Computed values

Ca3Y2MoO9 (P-3m1) by r²SCAN → reciprocal of the direction-averaged inverse hole effective mass 1.492 m_e
PtCu3 (Pm-3m), +3% uniaxial strain along [110] by rVV10 → volume 13 Å³ per atom
monoclinic Al₄PdNi₇ (#6) by MACE-MPA-0 (machine-learned potential) → formation energy -0.5 eV atom⁻¹
tetragonal In₂PdF₅ (#123) by PET-OMat-S (machine-learned potential) → volume 20 Å³ per atom